tantalum nitride (P-6m2), WC-type phase, under pure shear stress on (10-11) along [-12-10] by r2SCAN -> distance between the Ta-N neighbours that the load stretches most (at 0% shear strain) 2.226 Å, distance between the Ta-N neighbours that the load stretches most (at 1.4% shear strain) 2.240 Å, distance between the Ta-N neighbours that the load stretches most (at 3.5% shear strain) 2.263 Å, distance between the Ta-N neighbours that the load stretches most (at 7% shear strain) 2.308 Å, distance between the Ta-N neighbours that the load stretches most (at 10.5% shear strain) 2.364 Å, distance between the Ta-N neighbours that the load stretches most (at 14% shear strain) 2.435 Å